Simulation summary

Task: estimate the LAK on r2SCAN geometries result for an O atom (bonded to 3 In and 1 Zn; to 2 In and 1 Zn without the defect; 3.85 Å from the defect) at interstitial H (charge -1; as a hydroxyl; nearest metals Zn at 2.4 Å, In at 2.6 Å, In at 2.6 Å, In at 2.9 Å and Zn at 3.2 Å) in amorphous InGaZnO4 of low density (4.75 g/cm³) (remark: such values missed their lab check; a learned potential made the glass; it may ionize in a larger cell; metals trap two of the electrons, and in HSE06 such forms are almost never as stable as charge +1).
Answer: quadrupole coupling C_Q of ¹⁷O -2.42 MHz